Calculated properties

When the elementary step Hf(NH₃)F₃* → HfF₃* + NH₃* on HfN(100) with mixed Hf/N termination is calculated with harmonic transition-state theory on RPBE//rev-vdW-DF2, the lg(k_fwd/s⁻¹) at 200 °C is 8.7, the lg(k_fwd/s⁻¹) at 300 °C is 9.5, the lg(k_fwd/s⁻¹) at 400 °C is 10.1 and the base-10 logarithm of the per-site reverse rate constant in s⁻¹ at 300 °C and unit coverages is 7.5. When a nearest-neighbor C_O–Be_Ga pair in beta-Ga2O3 (minimum-energy configuration at every charge state) is calculated with DFT (r2SCAN) (remark: not checked against measurements), the lowest eigenvalue of the elastic dipole tensor in charge state +1, with the Fermi level at the VBM (positive for lattice expansion) is -0.2 eV, the intermediate principal value of the force dipole tensor (elastic dipole, positive for dilation of the crystal) in the +1 charge state, EF at the valence band top is 3.4 eV and the P1 in the +1 charge state for EF = Ev (elastic dipole principal values ordered P1 ≥ P2 ≥ P3, positive for dilatation of the crystal) is 9.7 eV. We ran rev-vdW-DF2 on an ordered monolayer of the alcohol C8H18O (R-OH → RO* + H*, R = octyl, H* on a surface anion) on unmodified ZrO2(001) in the monoclinic phase (remark: this kind of calculation missed its lab check) and found that its surface density that minimises the energy per molecule, of the two values 2.48 and 3.73 is 2.48 molecules/nm². We ran HSE06-D3(BJ)//r2SCAN+rVV10 on the reaction O-SnMe(NMe2)2* + NH3 → O-SnMe(NH2)(NMe2)* + HNMe2 (co-reactant's ligand exchange; following O-H* + SnMe(NMe2)3 → O-SnMe(NMe2)2* + HNMe2; the grafted Sn is bonded to one O of the surface) on α-cristobalite SiO2(101) with a single-silanol surface concentration of 4.9 × 10¹⁴ cm⁻² (periodic cell with a 1.63 nm² cross section) and found that its calculated energy gap of the unreacted thin slab including surface states is 5.14 eV, its pre-reaction HOMO level of the slab relative to E_vac is -6.19 eV, its slab ε_LUMO referenced to the vacuum level (before reaction) is -1.06 eV, its calculated thin-slab Eg at the TS including surface states is 4.71 eV, its calculated thin-slab band gap including surface states after the reaction and removal of any gaseous product is 5.53 eV and its E_HOMO − E_vac of the slab after the reaction step with any gaseous product removed is -6.75 eV. When an O atom (bonded to 3 In; 2.82 Å from the defect) at interstitial H (charge -1; as H on metal; nearest metals In at 1.8 Å, In at 1.9 Å, Zn at 2.2 Å, Zn at 3.5 Å and In at 3.5 Å) in a-InZnO (In:Zn = 5:1) is calculated with HSE06 on r2SCAN geometries (remark: such values missed their lab check; a learned potential made the glass; usually not the lowest form at this charge), the nuclear quadrupole coupling constant C_Q of ¹⁷O is 3.63 MHz. When a free-standing (001) film of 6 cation layers cut from monoclinic (P21/c) Hf0.5Zr0.5O2 (Hf and Zr in alternate planes, 2×1 cell, bare, doped with 1 Sr for Hf and 1 O vacancy per 53 Å² cell, dopants in the second cation layer at the face with the lower vacuum level before doping) is calculated with r2SCAN+rVV10 (remark: this method missed its lab check; includes a lasting rearrangement of the host), the strontium segregation energy relative to the mid-slab position, negative values favorable is -0.650 eV per Sr. When isolated Ru_ad on H:Si(100)-(2×1) (one Si–H bond per dimer atom) is calculated with rev-vdW-DF2 (remark: the same calculation in r2SCAN+rVV10 missed its lab check on metal adatoms; the adatom is metastable, as it's lower once it enters or rearranges the surface; it lies within the top layers, so is no ordinary adatom; functionals disagree on its spin), the adatom adsorption energy, E_ads = E(slab+atom) − E(slab) − E(atom) is -4.975 eV. When Ga on Hf's site next to a vacancy of O in HfZrO4 [Pc] (on the O site with 2 Hf + 1 Zr neighbours at a mean 2.11 Å, net spin 0 μB at charge +1 and 1 μB at charge 0, in a metastable form at charge +1) is calculated with DFT (r2SCAN) (remark: one charge is never the lowest (negative U); from an extrapolated curve; such barriers missed their lab check, and real ones can be far lower), the classical electron capture barrier at charge +1 from the configuration coordinate diagram is 0.01 eV. When vapor-phase H2S addition to OsO4 producing OsO3(OH)(SH) is calculated with ωB97X-D3(BJ), the charge on the osmium centre in the product by Hirshfeld partitioning is 0.83 e. We ran PBEsol at r2SCAN's lattice on C on O's site next to Y on Hf's site in HfO2 [Pca21] (charge 0, at a 4-fold site of O, C1 symmetry, local vibrational mode: the only one, mainly a stretch of O-C) (remark: its lab check passed, but had no case like this) and found that its ν_harm is 921 cm⁻¹. We ran DFT (LDA) on zb-ZnO:Ca with Ca on 16.7% of cation sites (zero stress, one Zn40Ca8O48 special quasirandom structure (SQS)) (remark: not checked against measurements) and found that its energy above the wurtzite phase is 28.4 meV per formula unit. We ran rev-vdW-DF2//r2SCAN+rVV10 on the etch step F2(g) → F (on a further Ge) + F (on the site's own Ge), with none of the surface's bonds parted, though Ge-Ge is stretched to 3.0 Å (the first reaction of F2 near the Ge-Ge back bond of (*Ge)2GeF2; once the site has reacted with 1 HF) on H-terminated Ge(100)-(2×1) (one H per dimer atom) (periodic slab with a lateral area of 1.28 nm²) (remark: not checked against measurements) and found that its E(product) − E(separated reactants) is -4.63 eV. We ran DFT (PBEsol) on O segregated at the Σ5 (210)[001] symmetric tilt grain boundary in fcc Ag (area per solute atom of 0.75 nm²) (remark: only its sign in r2SCAN was checked against measurements) and found that its Rice-Wang change in cleavage work per impurity atom (negative when embrittling), impurity left in place on cleavage is -0.45 eV. When a surface Si atom (bonded to 3 N, and to C of the adsorbate; 0.2 Å below the adsorbate-free surface's top heavy atom; one of 3 alike) beside reacted AlEt3 (split into Al (on N) and 3 × C2H5 (on Si)) on adsorbate-free β-Si3N4(0001) (adsorbed at a surface density of 0.67 × 10¹⁴ per cm²) is calculated with PBEsol ΔSCF on r2SCAN+rVV10 geometries (remark: its lab check passed, but had no case like this; the surface is metastable, as it has a lower form; other products may be lower), the BE(Si 2p3/2) relative to E_vac of the surface prior to adsorption (single-line experimental calibration) is 106.89 eV and the binding energy offset of the silicon 2p3/2 photoemission peak from the substrate's own peak is 0.17 eV. When the Ru_Ti defect in tetragonal SrTiO3 (total magnetization (μB): 3 for q = +1, 2 for q = 0) is calculated with DD-r2SCAN (remark: depends on the cell's size; may include a distortion of the host itself), the ΔQ in the one-dimensional configuration coordinate diagram (+1/0) is 1.60 amu^½ Å and the largest atomic displacement between the +1 and 0 charge states is 0.09 Å. When the first transition state in the aqueous cleavage of the Ge-Ge bond of Ge(OGeH3)2(GeH3)-GeH3 (a cluster model of germanium under its native oxide) by OH⁻ (3 further explicit waters, etchant at 1 mol/L, associative path; at this point: Ge-O forms) is calculated with ωB97M-V/SMD//B3LYP-D4, the Wiberg bond order (WBO) of the germanium–germanium bond to the leaving group is 0.93, the intrinsic atomic orbital partial charge on the central germanium atom is 0.89 e, the charge of the departing Ge atom in the intrinsic atomic orbital basis is 0.26 e and the bond order (Wiberg) of the nascent Ge–O bond is 0.04. We ran LAK ΔSCF on r2SCAN geometries on an In atom (neighbours O at 2.04, 2.10, 2.21, 2.21 and 2.27 Å; nearest metal Ga at 3.01 Å) in amorphous InGaZnO_x (In/Ga/Zn molar ratio 3/2/1) (quenched structure 7, no defects) (remark: not checked against measurements; a learned potential made the glass) and found that its In 3d core-level shift (CLS) from the mean In binding energy in the pristine film is 0.48 eV. When Ce-doped α-Ga2O3 (R-3c) with 6.25% of the Ga sites substituted (2.6×10²¹ cm⁻³) (periodic neutral impurities, r2SCAN lattice of the undoped host, spin-orbit coupling neglected) is calculated with TASK on r2SCAN geometries (remark: not checked against measurements; dopant states pin the Fermi level, so the carrier count is an estimate; the valence band edge is ill-defined), the mean energy of the minority-spin Ce f level in the conduction band (above the valence band edge) is 6.90 eV, the bottom of the minority-spin Ce f level in the conduction band (above the valence band edge) is 6.63 eV, the top of the minority-spin Ce f level in the conduction band (above the valence band edge) is 7.43 eV, the filling of the minority-spin Ce f level in the conduction band is 0.0 % and the share on Ce of the minority-spin Ce f level in the conduction band is 91 %. We ran DFT (r2SCAN) on F on N's site next to Zn on Ga's site in wurtzite GaN [P63mc] (charge -1) and found that its net Bader charge of one gallium atom located 2.3 Å from the centre of the defect is 1.35 e, its net Bader charge of one nitrogen atom located 2.5 Å from the centre of the defect is -1.59 e, its Bader charge on a single Ga atom at 2.5 Å from the defect centre, the lower of 2 distinct values there is 0.95 e, its Bader charge on a single Ga atom at 2.5 Å from the defect centre, the higher of 2 distinct values there is 1.67 e, its net Bader charge of one nitrogen atom located 2.7 Å from the centre of the defect is -1.60 e and its net Bader charge of one nitrogen atom located 2.8 Å from the centre of the defect is -1.60 e. When the MeCpPtMe3 + CH3SH gas-phase protolysis to Pt(CH3S)(CH3)3 + MeCpH (MeCpH: 1-methylcyclopentadiene) is calculated with ωB97M-V//ωB97X-D3(BJ), the Eckart tunneling correction factor for the highest transition state at 100 °C is 1, the Eckart tunneling correction factor for the highest transition state at 200 °C is 1, the Eckart tunneling correction factor for the highest transition state at 300 °C is 1 and the Eckart tunneling correction factor for the highest transition state at 400 °C is 1. We ran r2SCAN ΔSCF on r2SCAN+rVV10 geometries on a surface W atom (bonded to H and 10 W, and to C of the adsorbate; level with the adsorbate-free surface's top heavy atom) beside the adsorbed product of the step Me* → CH2* + H* (earlier: Me is adsorbed alone) on clean W(110) (adsorbed at a surface density of 0.88 × 10¹⁴ per cm²) (remark: its lab check passed, but had no case like this; the product may have lower forms) and found that its W 4f7/2 BE (vs. EF, one-point calibration to experiment) is 31.36 eV, its binding energy offset of the tungsten 4f7/2 photoemission peak from the substrate's own peak is -0.03 eV, its W 4f7/2 initial-state shift vs. the substrate line is 0.14 eV and its W 4f7/2 final-state shift vs. the substrate line is -0.17 eV. When an O vacancy with added 2 F (charge 0; 0.5 Å into the amorphous HfO2 from the interface; nearest its centre are Hf at 1.3 Å, O at 1.4 Å and F at 1.8 Å) in a stack of bilayer of a-HfO2 on top of a-SiO2 is calculated with PBEsol on HSE06 geometries (remark: atoms' shifts narrowly missed their lab check; one small model of the interface; includes a wider rearrangement of the stack), the defect-induced O 1s core-level binding energy shift (initial-state approximation, single atom at 2.8 Å from the defect centre, higher-valued of 2 groups there) is 0.18 eV, the defect-induced initial-state O 1s core-level shift for one atom 2.9 Å from the defect center is 0.20 eV, the defect-induced initial-state Hf 4f core-level shift for one atom 3.3 Å from the defect center is 0.21 eV, the defect-induced initial-state O 1s core-level shift for one atom 3.4 Å from the defect center is 0.02 eV, the defect-induced initial-state O 1s core-level shift for one atom 4.0 Å from the defect center is 0.41 eV and the defect-induced initial-state O 1s core-level shift for one atom 4.2 Å from the defect center is -0.37 eV. When an ordered monolayer of the alkyne C20H38 (C-H* + R-C≡CH → C-CH=CHR*, R = octadecyl) on diamond(111), with one H on each top C atom is calculated with BEEF-vdW on rev-vdW-DF2 geometries (remark: not checked against measurements; a small difference, which magnifies errors), the incremental reaction energy per added molecule (3.65 → 4.56 nm⁻², negative if exothermic) is -1.6 eV and the incremental reaction energy per added molecule (4.56 → 5.21 nm⁻², negative if exothermic) is -2.5 eV. We ran ωB97X-D3(BJ) on gaseous MgCl(NEtMe)⁻ (doublet, anion of: chloro(ethylmethylamido)magnesium) and found that its stockholder (Hirshfeld) charge on Mg is 0.06 e, its stockholder (Hirshfeld) charge on Cl is -0.50 e, its net charge on the NEtMe moiety from Hirshfeld population analysis is -0.56 e, its Mg Hirshfeld spin population is 0.86, its Cl Hirshfeld spin population is 0.05 and its NEtMe spin population (Hirshfeld) is 0.09. We ran DD-PBE0 on HSE06 geometries on the Cr_Si defect in zincblende Si0.5Ge0.5 (an ordered alloy, charge 0, spin 1, about Td symmetry, nucleus: Ge with 3 Si at 2.39 Å and 1 Cr at 2.48 Å, 2.48 Å from the atom with the most spin, mean of 4 alike) (remark: may be spin-contaminated; the isotropic part lacks core polarization) and found that its ⁷³Ge isotropic HF parameter a is 27.6 MHz and its anisotropic ⁷³Ge hyperfine coupling constant b (A∥ = a + 2b) is 3.91 MHz. When the reaction CF3CO* → CF2CO* + F* on Rh(100) is calculated with r2SCAN+rVV10//rev-vdW-DF2 (remark: the same calculation in rev-vdW-DF2 missed its lab check), the activation energy (Ea) relative to the adsorbed reactant state is 1.15 eV. We ran ωB97M-V/SMD//B3LYP-D4 on the third transition state in the aqueous cleavage of the Si-Si bond of Si(OH)3-SiH(SiH3)2 (a cluster model of silicon) by F⁻ (3 further explicit waters, etchant at 1 mol/L, associative path; at this point: H transfer) and found that its intrinsic atomic orbital partial charge on the central silicon atom is 1.96 e and its charge of the departing Si atom in the intrinsic atomic orbital basis is -0.21 e. We ran RPBE//rev-vdW-DF2 on the reaction Ni(dmap)2(g) + 2 Al(C2H5)3(g) → Ni(s) + 2 Al(C2H5)2(dmap)(g) + 2 C2H4(g) + H2(g) (dmap: 1-dimethylamino-2-propoxide) (remark: this method missed its lab check, putting depositions too far uphill) and found that its ZPE-uncorrected reaction energy (electronic energies only) is -2.09 eV, its reaction Gibbs energy at 200 °C with all gaseous species at partial pressures of 1 bar is -3.42 eV, its reaction Gibbs energy at 300 °C with all gaseous species at partial pressures of 1 bar is -3.65 eV and its reaction Gibbs energy at 400 °C with all gaseous species at partial pressures of 1 bar is -3.88 eV. When an O atom (bonded to 2 In, 1 Ga and 1 Zn; 2.86 Å from the defect) at interstitial H (charge +1; as a hydroxyl; nearest metals Ga at 2.3 Å, In at 2.6 Å, In at 2.8 Å, Ga at 3.1 Å and In at 3.2 Å) in amorphous In-Ga-Zn oxide (In:Ga:Zn = 2:1:1) is calculated with LAK on r2SCAN geometries (remark: such values missed their lab check; a learned potential made the glass; includes a lasting rearrangement of the glass), the nuclear quadrupole coupling constant C_Q of ¹⁷O is 2.53 MHz. When the band of the in-plane vibration of H bonded to three Ru (the lower in wavenumber of 2 such; 2 modes per cell) at the reacting site after the step H2 → H* + H* (H2 dissociates at a bond to H) on Ru(0001), with a quarter layer of O in hcp hollows (2×2) (1.0 nm² cell) is calculated with DFT (PBEsol) (remark: such values missed their lab check in r2SCAN+rVV10; the product may have lower forms), the intensity-weighted harmonic frequency ΣI_iω_i/ΣI_i is 760 cm⁻¹. We ran CCSD(T)//ωB97X-D3(BJ) on RhH2F4 + H2 → RhH3F3 + HF (gas-phase protonolysis) (remark: the same calculation in ωB97M-V missed its lab check on transition metals' reaction enthalpies; a species has a lower, rearranged form; a species is a high-lying quartet, not what would really form) and found that its ΔH of reaction at 298 K is -160.8 kJ/mol. We ran r2SCAN on HSE06 geometries on a nearest-neighbor H_i–Hf_Al pair in theta-Al2O3 [C2/m, #12] (S = 1/2 center of charge +1 and roughly Cs symmetry, on the Al site coordinated by 6 O at 1.93 Å on average) (remark: this charge is never the stable one) and found that its total spin population on the Al atoms is 0.09 electrons, its total spin population on the H atoms is 0.34 electrons, its total spin population on the Hf atoms is 0.18 electrons and its total spin population on the O atoms is 0.38 electrons.